Task: estimate the r²SCAN+rVV10 result for Ce:ZrO2, tetragonal P42/nmc, 12.5% cation-site substitution, dopants ordered into adjacent cation planes in turn perpendicular to the polar-phase b axis (stress-free, Zr28Ce4O64 cell).
Answer: mean Bader charge of Ce 2.42 e, mean Bader charge of Zr 2.69 e and mean Bader charge of O -1.33 e

Q: What does HSE06 hybrid DFT give for substitutional Ti on the Zr site (Ti_Zr) in m-zirconia (charge +1, spin 1/2, about C1 symmetry, nucleus: O with 1 Ti at 1.86 Å and 2 Zr at 2.19 to 2.24 Å, 2.61 Å from the atom with the most spin) (remark: a lower, rearranged state exists)?
A: The principal ¹⁷O hyperfine value (smallest in size) is -0.08 MHz, the principal ¹⁷O hyperfine value (middle in size) is -0.85 MHz, the principal ¹⁷O hyperfine value (largest in size) is -40.2 MHz and the core-polarization part of the isotropic ¹⁷O hyperfine coupling is 11.5 MHz.

Task: estimate the r2SCAN meta-GGA result for the (11-26)[1-100] symmetric tilt grain boundary in hcp Ti (remark: not checked against measurements).
Answer: work of cleaving the perfect crystal on the boundary's planes 4.31 J/m²

Task: estimate the r2SCAN meta-GGA result for an O atom (bonded to 1 In and 1 Ga; to 1 In, 1 Ga and 1 Zn without the defect; 2.99 Å from the defect) at an O vacancy holding two H (charge 0; as two H on metals; the missing O was bonded to 2 In and 1 Zn; nearest metals In at 2.0 Å, In at 2.1 Å, Zn at 2.2 Å, Ga at 2.9 Å and Zn at 3.3 Å) in amorphous InGaZnO4 (cooled at 3 K/ps) (remark: not checked against measurements; a learned potential made the glass; with the core hole its sign may differ).
Answer: initial-state O 1s binding-energy shift (relative to its element's mean in the defect-free film) -0.29 eV and initial-state O 1s binding-energy shift (relative to the same atom without the defect) -0.19 eV

Task: estimate the HSE06 on r²SCAN+rVV10 geometries result for a 5-layer stack of MoS2 in AbA CaC BcB CbC BaB stacking (sites lettered from the bottom, anions in capitals) (remark: not checked against measurements).
Answer: calculated band gap 1.51 eV

Task: estimate the ωB97M-V//ωB97X-D3(BJ) result for the ligand redistribution TaF5(g) + SiH2Cl2(g) → TaHF4(g) + SiHCl2F(g).
Answer: Eckart tunneling factor at the highest transition state (100 °C) 1, Eckart tunneling factor at the highest transition state (200 °C) 1, Eckart tunneling factor at the highest transition state (300 °C) 1 and Eckart tunneling factor at the highest transition state (400 °C) 1

Task: estimate the r²SCAN+rVV10//rev-vdW-DF2 result for Ta(CH3CH(CH2)CH3)(CH3)3Cl(ad) → Ta(CH3)3Cl(ad) + CH3CH(CH2)CH3(ad) on Al3Ta(110) (Al-terminated) (remark: the same calculation in rev-vdW-DF2 missed its lab check).
Answer: activation barrier from the adsorbed reactant 0.48 eV

Q: What does RPBE//rev-vdW-DF2 give for the surface step Al(C2H5)2* + CoCl2* → Al(C2H5)2Cl* + CoCl* on the Al/Co-terminated (110) face of CoAl (remark: the saddle has no imaginary mode on a rigid slab; close to its periodic image, so may depend on the cell's size; the saddle is only one stage's, and another may be higher; the barrier may be too low, as DFT didn't follow the whole path; DFT didn't follow the whole path)?
A: The activation barrier from the separately adsorbed reactants is 0.39 eV.

Task: estimate the r²SCAN+rVV10 result for a Pca2_1 HfO2 (011) slab in vacuum (8 cation layers) (polar axis c, with 4 H2O taken up on each face per 37 Å² cell) (remark: not checked against measurements).
Answer: mean cation Bader charge in cation layer 7 (counted from the polarization's positive face) 2.66 e and mean cation Bader charge in cation layer 8 (counted from the polarization's positive face) 2.68 e

Task: estimate the harmonic transition-state theory on optB88-vdW//rev-vdW-DF2 result for the loss of one H atom from adsorbed BH3 to the Mo(321) surface, leaving BH2* and H* (remark: the same calculation in rev-vdW-DF2 missed its lab check on barriers).
Answer: log10 of the forward rate constant in s⁻¹ (200 °C) 13.0, log10 of the forward rate constant in s⁻¹ (300 °C) 13.0, log10 of the forward rate constant in s⁻¹ (400 °C) 13.1, log10 of the backward rate constant in s⁻¹ (300 °C, per site at unit coverages) 7.0 and log10 of the reaction probability per collision from the gas (300 °C) 0.0

Q: What does r²SCAN+rVV10 give for a gain peak (mostly the O-H stretch of weakly hydrogen-bonded OH bonded to two Al) in the infrared difference spectrum (after less before, reacting groups only, field normal to the surface, 20 cm-1 line width) of the step O-H* + SiMe3Cl → O-SiMe3* + HCl on hydroxylated α-Al2O3(0001), with 15.3 bridging OH per nm² (1.4 nm² cell) (remark: not checked against measurements; the product may have lower forms)?
A: The infrared intensity gained (per cell, as that of one line of the same height) is 160 km/mol.

Q: What does DFT-LDA give for polar orthorhombic (Pca21) Hf0.5Zr0.5O2 ((111) film at -3% biaxial strain, one quasi-random Hf16Zr16O64 cell, single domain, axis 1 the long one and 3 along the polarization as counted from fluorite) (remark: not checked against measurements)?
A: The piezoelectric constant d33,f of a clamped film (along its normal) is -3.50 pm/V.

Task: estimate the r²SCAN + spin-orbit coupling + Boltzmann transport result for NiAs-type nickel bismuthide (remark: the same calculation in r2SCAN missed its lab check).
Answer: phonon-limited resistivity at 295 K (along a) 12.5 μΩ cm, phonon-limited resistivity at 295 K (along c) 16.5 μΩ cm and phonon-limited resistivity at 295 K (averaged over directions) 13.6 μΩ cm

Task: estimate the r2SCAN meta-GGA result for the S-B pair (S_O–B_Si) in low quartz (silica) (charge -1, C1 symmetry).
Answer: mean distance from B to 3 O neighbours (for the defect's B) 1.440 Å and net spin moment 0 μB

Q: What does HISS give for an interstitial As atom (As_i) in silicon-I (net spin 0 μB at charge +3 and 1 μB at charge +2) (remark: the same atoms are lower as another defect; it has rearranged away from the named sites; one charge is never the lowest (negative U); this method missed its lab check)?
A: The transition level above valence band (+3/+2) is 0.55 eV and the transition level below conduction band (+3/+2) is 0.87 eV.

Q: What does dielectric-dependent range-separated hybrid r²SCAN give for S on Sn's site in free-standing monolayer 1T-SnS2 (remark: such values missed their lab check)?
A: The transition level above valence band (+2/0) is 1.03 eV, the transition level below conduction band (+2/0) is 2.56 eV and the transition level relative to the vacuum level (+2/0) is -7.00 eV.